DFT results

TiSi2(001) (Strukturbericht C54, clean surface), surface Ti atom (bonded to 8 Si, and to Cl and Mo of the adsorbate; level with the adsorbate-free surface's top heavy atom) beside intact adsorbed MoOCl4, adsorption density 0.64 nm⁻² | r²SCAN ΔSCF on r²SCAN+rVV10 geometries (remark: its lab check passed, but had no case like this; the thin slab distorts; the surface is metastable, as it has a lower form; partly dissociated, with a bond stretched by over 18%; its calibration, in a metal, may not carry over; at best metastable, as a reacted form is lower) | core-level Ti 2p3/2 binding energy (from the Fermi level, calibrated to one measured line): 454.04 eV